crystal & space group & case & functional & remark & net magnetic moment [μB per atom] \\
\hline
RuInO$_{4}$ & P2/c & (001)-oriented surface, film thickness 5.2 Å & r2SCAN meta-GGA & not the ground state & 0.2 \\